Computed values

When GaP0.5As0.5 (alloy, F-43m) is measured, the smallest direct gap is 2.04 eV (polycrystal, 1e+17 carriers per cm³, 300 K, electroreflectance). HSE06@PBE predicts that the (11-20) surface of CuPt-ordered Ga2PAs (7.8-Å-thick slab) has a theoretical direct band gap of 2.315 eV. HSE06@PBE predicts that the (100) surface of perovskite MgGeO3 (Pnma) (5.1 Å film) has a conduction band minimum below the vacuum level of 3.7 eV. WC+SOC gives Cd2 Cl6 Mg1 (P-31m) a theoretical bandgap energy of 3.7 eV. Measurements on SiC (P63mc) find a band gap of 3.2 eV (2H). revPBE gives wurtzite carborundum a theoretical maximum gap around the Fermi energy of 2.319 eV and a theoretical gap between the highest occupied and lowest unoccupied levels of 2.319 eV. PBE+D2 predicts that a two-dimensional structure of As1 Br1 V1 (P3m1) (1 layer thick) has a density of states within about 0.2 eV of the Fermi energy of 0.963 states/eV per atom, a spin polarisation near the Fermi level of 88.37 % and a largest atomic spin magnetic moment of 0.858 μ_B. PBE+D3(BJ) predicts that a two-dimensional structure of Mo2 Se7 Te1 W2 (Pm) (thickness of 2 layers) has a mean NN distance of 2.544 Å, a thickness t measured between outermost atomic centres of 10.07 Å and a mean interlayer spacing ⟨d⟩ of 6.472 Å. MACE-MPA-0 (machine-learned potential) gives MoSi2-type Ti2Zn (remark: doubtful: it relaxed to a cell whose proportions differ from the given one's by over 8%) a volume per atom of 16 Å³ per atom. PBEsol predicts that an As atom occupying a Se lattice site (next to 3 Mo) in Mo2 S4 Se2 W1 (P3m1) (1 out of 8) (remark: doubtful: it includes the strain energy of another functional's geometry) has a substitution energy of 1.5 eV.